niobium diboride (NbB2) in P6/mmm, hexagonal, vacancy-mediated molybdenum diffusion, Nb-site substitutional–vacancy pair, vacancy also on the Nb site by r2SCAN (remark: this method missed its lab check; the ideal crystal is unstable in this method) → activation energy for diffusion with a frozen-in vacancy concentration 5.50 eV
hafnium(IV) carbide (HfC) in Fm-3m, cubic, vacancy-mediated rhodium diffusion, Hf-site substitutional–vacancy pair, vacancy also on the Hf site by PBEsol on r2SCAN geometries (remark: the same calculation in r2SCAN missed its lab check; a lower path may be missing) → activation energy for diffusion with a frozen-in vacancy concentration 2.99 eV